HSE06 ΔSCF on r2SCAN geometries predicts that an In atom (neighbours O at 2.05, 2.07, 2.13, 2.30, 2.39 and 2.51 Å; nearest metal Zn at 2.94 Å; 2.57 Å from the defect) at an O vacancy (charge +2; the missing O was bonded to 3 In; nearest metals In at 2.3 Å, In at 2.6 Å, In at 2.7 Å, Ga at 2.8 Å and Ga at 3.1 Å) in a-InGaZnO$_{4}$ model prepared by cooling at 3 K/ps (remark: not checked against measurements; a learned potential made the glass; without the cell's charged background, about 0.2 eV higher per unit of positive charge) has a core-electron binding energy shift ΔCEBE of In 3d from the In mean in the defect-free film of 0.67 eV.

r2SCAN ΔSCF on r2SCAN+rVV10 geometries predicts that an O atom (in O2; bonded to O, and to C of the surface) of reacted O2 (turned into CH3O2 (with CH3 from the slab, on Si)) on CH$_{3}$-terminated amorphous SiO$_{2}$ (4.1 Si-CH$_{3}$ nm⁻²) (surface coverage 0.69 nm⁻²) (remark: its lab check passed, but had no case like this; one small patch, and a learned potential made the glass; other products may be lower; less sure, as electrons probably drifted into a level that the hole pulls down) has an E$_{B}$(O 1s) (adsorbate-free surface E$_{vac}$ = 0, calibrated to one experimental line) of 539.24 eV, an O 1s CLS relative to the substrate component of 1.90 eV and an O 1s core-level shift from the substrate line (final-state part only) of -0.02 eV.